Simulation summary

When the (11-20) surface of MnNiF6 (space group R-3) (12.4 Å film) is calculated with HISS, the highest spin moment of any atom is 2.776 μB. When a substitutional germanium impurity at the gallium site (site 3 of 4) in ordered GaTe0.25Se0.75 (space group Pmn2_1) (1 in every 16 substituted) is calculated with rVV10 (remark: doubtful: the moment doesn't fit the electron count, so bands are partly filled on this k-mesh), the cell spin magnetic moment is 0.555 μB and the highest spin moment of any atom is 0.080 μB. We ran EAM (force field) on Ti3MoCu2 (space group P4/mmm) (remark: doubtful: it relaxed to a cell whose proportions differ from the given one's by over 8%) and found that its bulk modulus B0 is 127 GPa. When Bi4Sb2Se9 (space group P-1) is calculated with HSE06+D3, the average nearest-neighbor distance around Sb (CN = 6) is 2.901 Å.